r2SCAN meta-GGA run on NbNiP2 (space group P63/mmc) finished: plasma frequency = 4.66 eV, RMS Fermi velocity = 5.60 ×10⁵ m/s, product of resistivity and mean free path = 13.2 ×10⁻¹⁶ Ω m², ħω_p,min = 3.60 eV, Drude plasma energy (maximum over directions) = 6.27 eV, best-axis ρλ = 7.69 ×10⁻¹⁶ Ω m²
r2SCAN+rVV10 run on LaTe3 (space group Cmcm) finished: plasma frequency = 5.77 eV, RMS Fermi velocity = 14.5 ×10⁵ m/s, product of resistivity and mean free path = 21.6 ×10⁻¹⁶ Ω m², ħω_p,min = 0.57 eV, Drude plasma energy (maximum over directions) = 7.12 eV, best-axis ρλ = 14.2 ×10⁻¹⁶ Ω m²
r2SCAN meta-GGA run on Mg2AgGa7 (space group P-4m2) finished: plasma frequency = 5.88 eV, RMS Fermi velocity = 10.1 ×10⁵ m/s, product of resistivity and mean free path = 14.9 ×10⁻¹⁶ Ω m², ħω_p,min = 3.74 eV, Drude plasma energy (maximum over directions) = 6.69 eV, best-axis ρλ = 11.7 ×10⁻¹⁶ Ω m²
r2SCAN meta-GGA run on In4Ga3Sn2 (space group C2/c) finished: plasma frequency = 5.40 eV, RMS Fermi velocity = 8.20 ×10⁵ m/s, product of resistivity and mean free path = 14.8 ×10⁻¹⁶ Ω m², ħω_p,min = 4.91 eV, Drude plasma energy (maximum over directions) = 6.22 eV, best-axis ρλ = 11.8 ×10⁻¹⁶ Ω m²